With r²SCAN+rVV10, we obtain for the reaction La-O + H2 → La-H + H-O of one molecule with one La-O bond in amorphous La2O3 (at one 2.44 Å bond picked for a low transition state, with the attacked La bonded to 6 O, and the leaving O to 4 La at angles of 90°, 119° and 137° to the bond, in the product) (remark: a learned potential made the glass; other bonds change too; the attacked bond doesn't fully break) a La–O distance (attacked atom to leaving atom) of 2.61 angstrom, a La–H distance (attacked atom to the molecule's attacking atom) of 2.64 angstrom, a distance of the transferred hydrogen from the incoming molecule's attacking hydrogen of 1.48 angstrom and an O(leaving)–H(transferred) distance of 1.01 angstrom.